{"formula": "Hf3GaN", "sg": "Cmcm", "case": "(011) surface", "xc": "r²SCAN", "γ_surf [J m-2]": 2.15}
{"formula": "Sc5As4Te", "sg": "P63/mmc", "case": "(10-13) surface", "xc": "r²SCAN+rVV10", "γ_surf [J m-2]": 1.50}